Computed values

1. Si4Ge2CSn (P3m1), P3m1 order with 31% unlike pairs: PBE computed band gap 0.00 eV
2. half-Heusler NiMnSb (F-43m): PBE computed band gap 0.00 eV; vs experiment: band gap = 0 eV (C1_b half-Heusler, metallic, no gap)